Calculated properties

compound, system, theory, remark, segregation energy ΔE_seg from a bulk Ru substitutional site (negative if bound) [eV]
Ta at the (112̄1)[11̄00] symmetric tilt grain boundary of hcp Ru, "substituting on the most compressed Ru site, one solute atom per 0.84 nm²", r2SCAN, this method missed its lab check, -0.09